Computed values

Within rev-vdW-DF2, the reaction Ru(C2H5)Cp(CO)* → RuCp(CO)* + C2H5* on Ru(0001) (remark: this method puts whole depositions too far uphill) is found to have a reaction energy E_rxn, non-interacting separate adsorbates of -0.63 eV.

Within DFT (r2SCAN), GaN:Ge (P6₃mc) with [Ge] = 9.2×10²⁰ cm⁻³ (2.08% of Ga sites) (neutral dopants arranged periodically, fixed undoped r2SCAN cell, without spin-orbit interaction) (remark: the same calculation in HSE06 missed its lab check) is found to have a Fermi energy referenced to the VBM of 3.449 eV, a shift of the absorption edge to higher energy of 1.280 eV, an electron optical mass of 0.421 m_0 and a Drude plasma frequency of 1.73 eV.

The reaction O-H* + Ru(EtCp)2 → O-Ru(EtCp)* + EtCpH (Ru(EtCp)2 = bis(ethylcyclopentadienyl)ruthenium) at a full inhibitor layer of bis(dimethylamino)dimethylsilane (bound by SiMe2(NMe2)2 + 2 H* → SiC4H13N* + C2H7N; 2.0 per nm²), less one molecule per cell, on amorphous WO3 with 4.1 OH per nm² (a model of tungsten's native oxide) (1.46 nm² cell) was studied in HSE06-D3(BJ)//r2SCAN+rVV10 (remark: not checked against measurements; one patch of a glass that a learned potential made), where its reaction energy from the separated reactants to the adsorbed products equals 0.74 eV and its reaction energy from the separated reactants to the separated products equals 0.97 eV.

The point defect O(N) in sinoite (disilicon dinitride oxide) (charge -2, spin 1/2, about C1 symmetry, nucleus: Si with 1 O at 1.64 Å and 3 N at 1.71 to 1.73 Å, 3.17 Å from the atom with the most spin) was studied in hybrid DFT (HSE06) (remark: this charge is never the stable one; the isotropic part lacks core polarization), where its ²⁹Si Fermi contact term equals -47.3 MHz and its ²⁹Si dipolar hyperfine coupling T (A∥ = a_iso + 2T) equals -2.56 MHz.

Within HSE06 on r2SCAN geometries, an O atom (bonded to 3 In and 1 Zn; 3.13 Å from the defect) at an O vacancy holding one H (charge +1; as H on metal; the missing O was bonded to 2 In and 2 Zn; nearest metals Zn at 2.0 Å, In at 2.2 Å, In at 2.2 Å, Zn at 2.5 Å and Zn at 3.5 Å) in amorphous InGaZnO_x (In/Ga/Zn molar ratio 2/1/1) (remark: such values missed their lab check; a learned potential made the glass) is found to have a ¹⁷O NMR quadrupolar coupling parameter C_Q of 1.41 MHz.

the bond scission of adsorbed CH2CHC that gives CHCHC* and H* on rhodium (111) was studied in RPBE//rev-vdW-DF2 (remark: not checked against measurements), where its reaction energy E_rxn, non-interacting separate adsorbates equals 0.15 eV.

Within r2SCAN+rVV10//rev-vdW-DF2, CN* → C* + N* on Ir(111) (remark: the same calculation in rev-vdW-DF2 missed its lab check) is found to have an energy barrier for the surface reaction from the adsorbed initial state of 1.57 eV.

The point defect Sn(Si) in silicon (defect conc. 1E20/cm³, charge 0) was studied in HSE06 (partly with r2SCAN force constants) + T-matrix and Boltzmann transport (remark: the same calculation in r2SCAN missed its lab check), where its mode-averaged phonon-defect scattering rate at ν = 1 THz equals 0.35 ns⁻¹, its mode-averaged phonon-defect scattering rate at ν = 1.5 THz equals 2.8 ns⁻¹, its mode-averaged phonon-defect scattering rate at ν = 2 THz equals 21 ns⁻¹, its mode-averaged phonon-defect scattering rate at ν = 3 THz equals 220 ns⁻¹, its mode-averaged phonon-defect scattering rate at ν = 4 THz equals 83 ns⁻¹ and its mode-averaged phonon-defect scattering rate at ν = 6 THz equals 74 ns⁻¹.

adsorption system of CF2 on hydroxylated HfO2(-111) (monoclinic phase), 2.3 terminal and 2.3 bridging OH nm^-2 (molecular adsorption, coverage 0.76 nm⁻²) was studied in HSE06-D3//r2SCAN+rVV10 (remark: not checked against measurements; at best metastable, as a reacted form is lower in r2SCAN+rVV10; a bond of the surface opens), where its electronic adsorption energy ΔE_ads, exothermic negative equals -1.63 eV.

A Zn atom (bonded to 4 O; 3.75 Å from the defect) at an O vacancy (charge +2; the missing O was bonded to 1 In and 3 Zn; nearest metals Zn at 1.8 Å, Zn at 2.4 Å, Zn at 2.5 Å, Zn at 2.9 Å and In at 3.2 Å) in amorphous InGaZnO_x (In/Ga/Zn molar ratio 5/1/6) was studied in LAK on r2SCAN geometries (remark: such values missed their lab check; a learned potential made the glass), where its C_Q(⁶⁷Zn) equals 13.3 MHz.

Within scalar-relativistic r2SCAN, a two-atom system of uncharged H and W in free space (lowest state found, a positive value means W is the positive end of the dipole) is found to have an electric dipole moment at an internuclear distance of 0.07 Å of 0.22 D, an electric dipole moment at an internuclear distance of 0.1 Å of 0.25 D, an electric dipole moment at an internuclear distance of 0.125 Å of 0.28 D, an electric dipole moment at an internuclear distance of 0.15 Å of 0.30 D, an electric dipole moment at an internuclear distance of 0.2 Å of 0.31 D and an electric dipole moment at an internuclear distance of 0.25 Å of 0.35 D.

Within LAK on r2SCAN geometries, an O atom (bonded to 1 In, 1 Ga and 1 Zn; 2.95 Å from the defect) at an O vacancy holding two H (charge 0; as two H on metals; the missing O was bonded to 2 Ga and 2 Zn; nearest metals Ga at 1.8 Å, Zn at 2.1 Å, Ga at 2.7 Å, Zn at 2.7 Å and Zn at 3.6 Å) in amorphous InGaZnO4 of low density (5.24 g/cm³) (remark: such values missed their lab check; a learned potential made the glass; includes a lasting rearrangement of the glass) is found to have a ¹⁷O NMR quadrupolar coupling parameter C_Q of 4.32 MHz.

oxygen interstitial near the heterointerface of an amorphous HfO2 film on amorphous In3GaZn2O8 (5.8 Å into the amorphous In3GaZn2O8 from interface 2, bonded to 1 O at charge +2, bonded to 1 Ga + 2 In + 1 Zn at charge -2) was studied in hybrid DFT (HSE06) (remark: one site in one model; the defect moves or rebonds away from this site; this method missed its lab check), where its A_iso(17O) of the atom with the highest spin population, q = -1 equals -60.7 MHz.

B-substituted wurtzite Al0.67Sc0.33N (16.7% cation-site substitution) ((0001) epitaxial film, -1% biaxial strain, alloy modeled by one Al24Sc16B8N48 SQS) was studied in DFT (LDA) (remark: the same calculation in r2SCAN+rVV10 missed its lab check), where its electronic dielectric constant in the basal plane equals 5.79 and its ε∞ (E ∥ c) equals 5.89.

isolated Na atom on a suspended pristine 1T-ZrS2 monolayer (adsorption geometry, 48-atom sheet under periodic boundary conditions) was studied in r2SCAN+rVV10 (remark: the spin state depends on the k-mesh), where its ε_HOMO relative to E_vac on the atom's side equals -4.52 eV and its lowest unoccupied eigenvalue aligned to the electrostatic vacuum potential on the atom's side equals -4.45 eV.

the tetragonal polymorph of Hf0.5Zr0.5O2 (P42/nmc) with germanium replacing 6.25% of the host cations (lattice-matched to the polar phase's (111) plane under +3% biaxial strain, own minimum-energy orientation, cation disorder from a single Hf15Zr15Ge2O64 SQS) was studied in HSE06 on r2SCAN+rVV10 geometries (remark: not checked against measurements; the tetragonal cell is distorted, and is tetragonal only on average), where its calculated bandgap energy (counting any defect levels) equals 5.83 eV.

one N atom replacing one O atom in amorphous In-Ga-Zn oxide (In:Ga:Zn atomic ratio 3:1:1) (at an O site with original bond lengths of 1.91 and 1.94 Å (Zn–O) and 2.10 Å (In–O)) was studied in HISS (remark: a learned potential made the glass; not checked against measurements, and a related check on crystals missed; a single hole may be bound too weakly; one site in one model; may include the glass's own relaxation; includes a lasting rearrangement of the glass), where its effective correlation energy U equals 1.55 eV.

gaseous Al(OiPr) (name: isopropoxoaluminium) was studied in ωB97M-V without VV10//ωB97X-D3(BJ) (remark: not checked against measurements), where its mean static electronic polarizability volume α′ equals 12.2 Å^3.

Pca2₁ HfO2 with 9.38% Si on the cation sites (zero external stress, one Hf29Si3O64 SQS supercell, one domain, index 1 for the long axis and 3 for the polar axis, pointing along P relative to fluorite) was studied in DFT (LDA) (remark: not checked against measurements), where its e33 equals -2.25 C/m2, its e31 equals -1.97 C/m2, its e32 equals -1.53 C/m2, its e15 equals -0.63 C/m2 and its e24 equals 1.31 C/m2.

the splitting of surface-bound SiI2N(C(CH3)(NCH3))(CH3) into surface-bound SiIN(C(CH3)(NCH3))(CH3) and one I adatom on the CoSi2(111) slab terminated by silicon was studied in optB88-vdW//rev-vdW-DF2 (remark: the same calculation in rev-vdW-DF2 missed its lab check), where its energy barrier for the surface reaction from the adsorbed initial state equals 0.27 eV.

Within HSE06 on r2SCAN+rVV10 geometries, Sr-substituted polar orthorhombic ZrO2 with Sr on 3.12% of cation sites and 1.56% of the O sites vacant to compensate it (lattice-matched to the polar phase's (001) plane under +1% biaxial strain, own minimum-energy orientation, cation disorder from a single Zr31SrO63 SQS) (remark: not checked against measurements) is found to have an energy of the highest filled state with respect to the polar Pca2_1 film's, with the anions as the alignment reference of -0.01 eV and a conduction-band-minimum shift from the polar Pca21 film's value, anion-aligned of 0.04 eV.

Within PBE0-D3(BJ)//ωB97X-D3(BJ), the gas-phase ion-pair formation e⁻ + SnMe2(tBu) → SnMe2⁻ + tBu⁺ + e⁻ (remark: not checked against measurements) is found to have a thermodynamic energy threshold E_thr at 0 K of 7.19 eV.

The O(i)-Sn(Ga) complex in β-gallium(III) oxide [C2/m, monoclinic] (charge -1, on the O site with 3 Ga at 1.84 to 1.94 Å and the Ga site with 6 O at 1.94 to 2.07 Å, atom: O with 2 Ga at 1.95 to 2.00 Å, 1 Sn at 2.07 Å and 3 O at 2.36 to 2.54 Å, part of the defect) was studied in HSE06 ΔSCF on r2SCAN geometries (remark: such values missed their lab check), where its O 1s core-level binding energy shift relative to the average over O sites in the perfect crystal equals -1.72 eV.

Within DFT-PBEsol, Te-doped rutile TiO2 (4 Te replacing Ti in 8 formula units) (one special quasirandom structure, relaxed to zero stress, P1, a ≤ b in the ideal rutile setting) (remark: the same calculation in r2SCAN+rVV10 missed its lab check; functionals give different forms of the rutile cell; the cell is polar, so this may be a frozen ferroelectric's response; undoped rutile TiO2 comes out much too soft) is found to have a frequency of the soft mode polarized along a of 202 cm⁻¹, a soft phonon frequency for polarization along b of 197 cm⁻¹, a soft-mode frequency along the c axis of 202 cm⁻¹, a soft-mode fraction of the ionic dielectric constant along a of 0.07, a fractional soft-mode contribution to ε_ion along b of 0.14 and a soft-mode share of the c-axis lattice permittivity of 0.13.

layered hexagonal AlN alloyed with In (8.33% of the cation sublattice), flat layers imposed (film constrained in plane to the (0001) net of the wurtzite phase, equibiaxial strain +2%, alloy modeled by one Al44In4N48 SQS) was studied in DFT (r2SCAN) (remark: not checked against measurements), where its energy relative to the wurtzite film equals 332.9 meV per formula unit.

The point defect Si(Zr) in monoclinic zirconium dioxide [P21/c, monoclinic] (charge 0, atom: O with 3 Zr at 2.09 to 2.15 Å, 3.0 Å from the defect) was studied in PBEsol ΔSCF on r2SCAN geometries (remark: such values missed their lab check), where its O 1s XPS chemical shift vs. the equivalent site in the defect-free crystal equals -0.69 eV and its O 1s core-level binding energy shift relative to the average over O sites in the perfect crystal equals -0.47 eV.

Within r2SCAN+rVV10, Mo-for-Hf substitution in a freestanding 1T-phase HfSe2 monolayer (remark: a shallow level, mostly set by the cell's size; depends on the cell's size; such values missed their lab check) is found to have a (0/-) level relative to the valence band maximum of 0.17 eV, a (0/-) level's depth below the conduction band minimum of 0.78 eV and a position of the 0/-1 defect transition level relative to E_vac of -5.73 eV.

Within RPBE//r2SCAN+rVV10, the etch step *WOF2 + *F → WOF3(g) (the W is an adatom, and takes F from the terrace) on W(110) with 3.5×10¹⁴ F/cm² on its terrace (surface area of 1.13 nm² per cell) (remark: not checked against measurements; a higher saddle may lie on the way; the open-shell product is less sure) is found to have an overall barrier height with desorption, max(E_j − E_i) for state j after state i of 3.12 eV.

Within r2SCAN+rVV10 on rev-vdW-DF2 geometries, an ordered monolayer of the thiol C8H18S (R-SH → RS* + ½ H2, R = octyl) on pristine Cu(111) (Γ = 3.64 molecules nm⁻², 1/cell) (remark: not checked against measurements; without the metal adatoms that real thiolates bind) is found to have an energy of reaction per attached molecule starting from the unfunctionalised substrate and the gas (negative if downhill) of -2.00 eV.

the electron-induced heterolytic cleavage SnCl4(PH3) → SnCl3(PH3)⁺ + Cl⁻ in the gas phase was studied in B2GP-PLYP-D3(BJ)//ωB97X-D3(BJ) (remark: not checked against measurements), where its thermodynamic energy threshold E_thr at 0 K equals 6.79 eV.

B-substituted wurtzite AlN (8.33% cation-site substitution) ((0001) film, -1% biaxial strain, Al44B4N48 SQS cell, homogeneous polarization switching via the h-BN-like structure) was studied in DFT (LDA) (remark: not checked against measurements), where its ferroelectric switching barrier equals 451.2 meV per formula unit and its E_reversed − E_initial (dopants fixed in place) equals 0.0 meV per formula unit.

Within r2SCAN+rVV10, a T-phase (P4mm) KNbO3 (001) layer between two grounded Pd (001) contacts (17 cation planes thick, ending in NbO2, fcc Pd strained to fit the film, abrupt single-domain model, planes counted from the interface that the polarization points away from) (remark: not checked against measurements) is found to have a Fermi-level density of states of cation layer 13 of 0.26 per eV per cation, a Fermi-level density of states of cation layer 14 of 0.0045 per eV per cation, a Fermi-level density of states of cation layer 15 of 0.34 per eV per cation, a Fermi-level density of states of cation layer 16 of 0.0099 per eV per cation and a Fermi-level density of states of cation layer 17 of 0.21 per eV per cation.